First-principles data

Within rev-vdW-DF2, Ta(CH₃)(NH₃)Cl₂_ad on N-term. ε-TaN(101̄1) (remark: some starts fell apart, so it may be short-lived) is found to have a shortest H-Ta distance (adsorbate H, surface Ta) of 2.08 Å.